With LDA, we obtain for Li5InO4 [P2/m] a computed band gap of 3.3 eV.
With HSE06, we obtain for SrPd2SiAs [I4mm] (in the SrPd2SiP lattice) a computed band gap of 0.0 eV.
Calculations on Mo2S2SeTe [Cm] (+2% (100) biaxial strain, out-of-plane dimension fixed) with SG4 yield a computed band gap of 0.5 eV.
With r²SCAN, we obtain for InGaAlP3 [C2221] a computed band gap of 1.9 eV.